- orthorhombic CuBa4 [Cmce, no. 64]: r2SCAN+rVV10 average Bader charge of Ba 0.40 e, average Bader charge of Cu -1.60 e
- monoclinic GaAu4Mg2 [C2/m, no. 12]: r2SCAN average Bader charge of Mg 1.63 e, average Bader charge of Au -0.97 e, average Bader charge of Ga 0.61 e
- monoclinic C20H15BrO3S [P2_1, no. 4]: r2SCAN+rVV10 average Bader charge of C 0.12 e, average Bader charge of H 0.07 e, average Bader charge of O -1.19 e, average Bader charge of S 0.24 e, average Bader charge of Br -0.04 e
- tetragonal CuFeTi4 [P4/mmm, no. 123]: r2SCAN average Bader charge of Ti 0.66 e, average Bader charge of Fe -1.52 e, average Bader charge of Cu -1.13 e
- cubic CrAl2S4 [Fd-3m, no. 227]: r2SCAN average Bader charge of Al 2.36 e, average Bader charge of Cr 1.21 e, average Bader charge of S -1.48 e
- monoclinic Ni2Sc5 [C2/c, no. 15]: r2SCAN average Bader charge of Sc 1.15 e, average Bader charge of Ni -2.88 e
- monoclinic In5TlBr6 [C2/m, no. 12]: r2SCAN+rVV10 average Bader charge of Tl 0.66 e, average Bader charge of In 0.72 e, average Bader charge of Br -0.71 e
- triclinic Cu2NiV3P6O24 [P1, no. 1]: r2SCAN+U average Bader charge of Cu 1.34 e, average Bader charge of Ni 1.48 e, average Bader charge of V 2.32 e, average Bader charge of P 3.90 e, average Bader charge of O -1.44 e
- Rh2PdIn3 [P-3m1]: r2SCAN average Bader charge of Rh -0.72 e, average Bader charge of Pd -0.57 e, average Bader charge of In 0.67 e
- tetragonal ordered LaRh2In0.5Ga1.5 [P-4m2, no. 115]: r2SCAN average Bader charge of La 1.62 e, average Bader charge of Rh -1.02 e, average Bader charge of In 0.32 e, average Bader charge of Ga 0.17 e
- rhombohedral Sn3Bi2Se6 [R-3m, no. 166]: r2SCAN+rVV10 average Bader charge of Bi 1.08 e, average Bader charge of Sn 0.93 e, average Bader charge of Se -0.83 e
- CmPN3 [P21]: r2SCAN mean net Bader charge per curium atom 2.09 e, average Bader charge of P 3.56 e, average Bader charge of N -1.88 e
- monoclinic Sn5Co3Sb [P2/m, no. 10]: r2SCAN average Bader charge of Co -0.56 e, average Bader charge of Sn 0.31 e, average Bader charge of Sb 0.11 e
- monoclinic InSe2H [Cc, no. 9]: r2SCAN+rVV10 average Bader charge of In 1.10 e, average Bader charge of H -0.04 e, average Bader charge of Se -0.53 e
- rhombohedral PuBaF6 [R-3m, no. 166]: r2SCAN+U average Bader charge of Ba 1.78 e, average Bader charge of Pu 2.78 e, average Bader charge of F -0.76 e
- HfTi4Nb2 [R-3m]: r2SCAN average Bader charge of Hf -0.27 e, average Bader charge of Ti 0.49 e, average Bader charge of Nb -0.85 e